ferroelectric orthorhombic hafnium dioxide, H interstitial, charge -1, C1 symmetry
functional: HSE06 at r²SCAN's lattice
mean H–Hf distance over 2 neighbors of the defect H atom in a 96-site cell with one k-point: 1.967 Å